crystal & space group & case & functional & result \\
\hline
Pb2ZrSnO6 & Cm & (001)-plane biaxial strain: -1.2% & GGA-PBEsol & longest distance from O to its first shell of neighbours 2.211 Å; strain normal to the (001) plane 1.180 % \\
delta-HAlO2 & Pmn21 & pressure: 2.5 GPa & GGA-PBE & longest distance from O to its first shell of neighbours 1.480 Å; change in volume -1.564 % \\